- nickel silicide Ni5Si (space group P-62m), Ni-site Ag (next to 9 Ni and 3 Si), 1 in 30: PBEsol substitution energy 1.5 eV
- lanthanum nickel antimonide La5Ni2Sb (space group Fmmm), Sb-site Si, 1 in 4: r2SCAN substitution energy 1.2 eV
- Sn5Ge7Si4 (space group P3m1), Pb substituting for Sn (next to 3 Si and 1 Sn), 1 in 15: MS-B86bl (remark: doubtful: it includes the strain energy of another functional's geometry) substitution energy 0.6 eV
- Nb-Ir-Rh compound Nb5Ir4Rh (space group P4/mmm), Rh-site Pd, 1 in 4: PET-MAD-S 1.6 (machine-learned potential) substitution energy 0.3 eV
- 2H graphite (carbon), Be substitutional (site 1 of 2), 1 in 48: HSE06 (remark: doubtful: it includes the strain energy of another functional's geometry) substitution energy 5.5 eV
- Ru-Co-Al compound Ru2CoAl3 (space group Fmmm), Al-site Pt (next to 2 Co and 6 Ru), 1 in 12: r2SCAN (remark: doubtful) substitution energy 1.8 eV
- zincblende SiSn, Sn-site Ga, 1 in 16: vdW-DF-cx (remark: doubtful: it includes the strain energy of another functional's geometry) substitution energy -0.1 eV
- Nb-Au compound NbAu2 (space group P6/mmm), Au-site Fe, 1 in 18: r2SCAN+rVV10 (remark: doubtful: it includes the strain energy of another functional's geometry) substitution energy 0.7 eV
- Ag2CuPSe4 (space group I-4), Si substituting for P, 1 in 5: optB88-vdW (remark: doubtful: it includes the strain energy of another functional's geometry) substitution energy -1.2 eV
- barium vanadium oxide Ba2V3O9 (space group P21), Ba-site K (10-fold site), 1 in 4: AM05 (remark: doubtful: it includes the strain energy of another functional's geometry) substitution energy 3.0 eV
- S1 Te3 Zn4 (space group Amm2), Te-site Se (site 1 of 2), 1 in 12: LDA (remark: doubtful: it includes the strain energy of another functional's geometry) substitution energy -0.7 eV
- Pd-Cu-Zn compound Pd9Cu2Zn (space group P4/mmm), Zn-site Al, 1 in 4: HSE06 substitution energy -1.3 eV
- Ru-Co-Ni-Al compound RuCoNiAl3 (space group P3m1), Al-site Si (next to 6 Al, 3 Co, 2 Ni and 3 Ru), 1 in 18: PET-OMAD-S (machine-learned potential) substitution energy 0.0 eV
- hexagonal tungsten carbide (space group P-6m2), W-site Sc, 1 in 18: HSE06 substitution energy 2.3 eV
- niobium cobalt germanide NbCoGe (space group F-43m), Nb-site Zr, 1 in 8: r2SCAN+rVV10 substitution energy 0.1 eV
- La-Au-Cu-Sn compound La2AuCu4Sn3 (space group C222), Cu-site Fe (site 1 of 3), 1 in 12: r2SCAN substitution energy 0.7 eV
- CoMn2TiO6 (space group R3), Sn substituting for Mn (site 1 of 2), 1 in 8: PBEsol (remark: doubtful: two programs disagree under PBEsol) substitution energy 1.2 eV
- zirconium tin germanide Zr5SnGe2 (space group Fmmm), Sn-site Al, 1 in 4: r2SCAN+SOC substitution energy 0.8 eV
- cesium silver niobium selenide Cs2AgNbSe4 (space group C2/c), Se-site I, 1 in 16: optB88-vdW (remark: doubtful: it includes the strain energy of another functional's geometry) substitution energy 0.7 eV
- zirconium rhodium platinum silicide Zr2RhPt3Si4 (space group P-4m2), Zr-site Sc, 1 in 8: r2SCAN+SOC (remark: doubtful: it includes the strain energy of another functional's geometry) substitution energy -0.3 eV
- molybdenum trioxide-II (space group P21/m), Mo-site Ru, 1 in 8: r2SCAN+rVV10 substitution energy 5.6 eV
- Cu2 Ge1 Te4 Zn1 (space group I-4), Cu-site Hf (site 2 of 2), 1 in 8: HSE06 (remark: doubtful: it includes the strain energy of another functional's geometry) substitution energy 0.7 eV
- yttrium gallium aluminum nitride YGaAl2N4 (space group Pm), Ga-site Pb, 1 in 4: HSE06 substitution energy 4.2 eV
- Ta-Cr-Ru compound Ta2CrRu (space group Fm-3m), Ru-site Cu, 1 in 8: r2SCAN substitution energy 1.6 eV